First-principles data

[HSE] silver tetrafluoroaurate (AgAuF₄) [Fddd]: theoretical least direct gap = 3.10 eV, theoretical band gap with spin-orbit coupling = 3.14 eV, theoretical least direct gap with spin-orbit coupling = 3.14 eV
[HSE] CsBaCuF₆ [C2/m]: theoretical least direct gap = 3.06 eV
[HSE] Ca₂MgPuO₆ [P2₁/c]: theoretical least direct gap = 2.52 eV
[HSE] K₂AgAuS₂ [C2/m]: theoretical least direct gap = 3.46 eV, theoretical band gap with spin-orbit coupling = 2.97 eV, theoretical least direct gap with spin-orbit coupling = 3.38 eV